AlMoO8W2 (P2/c) by r2SCAN+U -> effective mass of holes at 17° to the ab-plane normal 6.3 m0, m_h* (17° from a) 13 m0, effective hole mass parallel to b 22 m0